DFT results

reaction Rh(hfac)(CO)2* + O* → Rh(CO)2* + CF3C(O)2CHC(CF3)O* on Rh(111), hfac: hexafluoroacetylacetonate
functional: harmonic transition-state theory on optB88-vdW//rev-vdW-DF2
remark: the same calculation in rev-vdW-DF2 missed its lab check on barriers; a ligand is bound by another atom than usual; the saddle is only one stage's, and another may be higher; DFT didn't follow the whole path
log10 of the reverse rate constant in s⁻¹ at 300 °C, per site at unit coverages: 10.2

the reaction SiH2F2* → SiH2F* + F* on Ni/Si-terminated NiSi(010) (axes b < a < c)
functional: harmonic transition-state theory on optB88-vdW//rev-vdW-DF2
remark: the same calculation in rev-vdW-DF2 missed its lab check on barriers; a bond is so stretched that an adsorbate may be little more than its pieces
log10 of the reverse rate constant in s⁻¹ at 300 °C, per site at unit coverages: 2.3

reaction Ru(C2H5)(Cp)* → Ru(C2H5)* + (Cp)* on Ru(10-11)
functional: harmonic transition-state theory on optB88-vdW//rev-vdW-DF2
remark: the same calculation in rev-vdW-DF2 missed its lab check on barriers; the barrier may be too low, as DFT didn't follow the whole path
log10 of the reverse rate constant in s⁻¹ at 300 °C, per site at unit coverages: 5.4

reaction Pt(CH3)2(cod)* → Pt(CH2)(CH3)(cod)* + H* on Pt(111), cod: 1,5-cyclooctadiene
functional: harmonic transition-state theory on optB88-vdW//rev-vdW-DF2
remark: the same calculation in rev-vdW-DF2 missed its lab check on barriers; an adsorbate's ring lies on the surface, and has nearly left its metal; it probably has a faster way to split
log10 of the reverse rate constant in s⁻¹ at 300 °C, per site at unit coverages: 5.6

the reaction HI* → H* + I* on Mo(321) precovered with 6.3 I per nm², 1.11 nm² cell
functional: harmonic transition-state theory on RPBE//rev-vdW-DF2
log10 of the reverse rate constant in s⁻¹ at 300 °C, per site at unit coverages: -2.3

reaction HI* + O* → OH* + I* on Al-terminated NiAl(100)
functional: harmonic transition-state theory on optB88-vdW//rev-vdW-DF2
remark: the same calculation in rev-vdW-DF2 missed its lab check on barriers; probably too high; no saddle, as the path falls straight to the products
log10 of the reverse rate constant in s⁻¹ at 300 °C, per site at unit coverages: -1.5

SiH3Cl* → SiH3* + Cl* on Si-terminated Mo3Si(110) with 8.9 Cl nm⁻² preadsorbed, lateral cell area: 1.35 nm²
functional: harmonic transition-state theory on RPBE//rev-vdW-DF2
remark: the layer rearranges into a higher form than its reference, and a lower one may exist; the saddle has no imaginary mode on a rigid slab; DFT didn't follow the whole path
log10 of the reverse rate constant in s⁻¹ at 300 °C, per site at unit coverages: 3.5

the reaction Ni(CH3N(CH2)CH2CH2N(CH3)CH3)* → Ni* + CH3N(CH2)CH2CH2N(CH3)CH3* on Al-terminated Ni2Al3(10-11)
functional: harmonic transition-state theory on optB88-vdW//rev-vdW-DF2
remark: the same calculation in rev-vdW-DF2 missed its lab check on barriers; the surface itself rearranges; a lower minimum than the products' lies just after the saddle
log10 of the reverse rate constant in s⁻¹ at 300 °C, per site at unit coverages: 3.3

SiH2I* → SiH2* + I* elementary reaction on Si-terminated ZrSi2 ((021) facet, axes c < a < b)
functional: harmonic transition-state theory on RPBE//rev-vdW-DF2
log10 of the reverse rate constant in s⁻¹ at 300 °C, per site at unit coverages: 4.3

SiCl2I2(a) → SiCl2I(a) + I(a) on Ti5Si3(0001)-Si/Ti
functional: harmonic transition-state theory on r2SCAN+rVV10//rev-vdW-DF2
remark: the same calculation in rev-vdW-DF2 missed its lab check on barriers; run without spin, with rev-vdW-DF2's change with spin added; the program warned about an electronic state; it probably has a faster way to split; a reactant or product has no intact minimum
log10 of the reverse rate constant in s⁻¹ at 300 °C, per site at unit coverages: -10.1

H loss from SiH3Cl* to give SiH2Cl* and H* on the Si-terminated (112) facet of tetragonal-phase MoSi2 already carrying 6.5 Br adatoms per nm², lateral cell area: 1.24 nm²
functional: harmonic transition-state theory on RPBE//rev-vdW-DF2
remark: the surface itself rearranges; the layer rearranges into a higher form than its reference, and a lower one may exist; the layer has a lower arrangement that the search missed; the barrier may be too high, as the path starts above the reactants' lowest state
log10 of the reverse rate constant in s⁻¹ at 300 °C, per site at unit coverages: 4.2

Si3H8* → SiH3SiH2* + SiH3* on CoSi2(111) with Si termination and a CO precoverage of 3.6 per nm², lateral cell area: 1.12 nm²
functional: harmonic transition-state theory on rev-vdW-DF2
remark: this method missed its lab check on clean surfaces' barriers; an adsorbed state may be short-lived
log10 of the reverse rate constant in s⁻¹ at 300 °C, per site at unit coverages: -2.8